DFT results

compound, case, functional, remark, ΔE_seg of the lowest-energy segregation site vs. the most stable bulk Mo site (negative = favourable) [eV]
C at the Σ3 (111)[1-10] symmetric tilt grain boundary in bcc Mo, 1.45 solute atoms per nm², RPBE, the same calculation in r2SCAN missed its lab check, -2.22